First-principles data

At the r2SCAN+SOC level, NaBaP3O9·3H2O (P-1) shows a spin-orbit-induced spin splitting in the valence band of 0.00 meV, a k-linear spin-splitting coefficient of the valence band of 0.00 eV Å, a spin splitting ΔCB of 0.00 meV and a spin-splitting coefficient αCB of 0.00 eV Å.

According to r2SCAN meta-GGA, La₂Ag₃Zn (Pmm2) has a closest Ag–Zn contact distance of 2.68 angstrom, a NN Ag–Ag separation of 2.79 angstrom, a closest La–Ag contact distance of 3.23 angstrom and a closest La–Zn contact distance of 3.26 angstrom.

According to r2SCAN+U, Rb₆ZnCoO₅ (Cm) has a ΔEf of -1.36 eV atom⁻¹.

At the r2SCAN meta-GGA level, GdNbO₄ (C2/c) shows a valence-band hole effective mass at an angle of 15° to the reciprocal axis c* of 1.3 m₀, a mh* (15° from a) of 2.2 m₀ and a hole effective mass along the b axis of 6.9 m₀.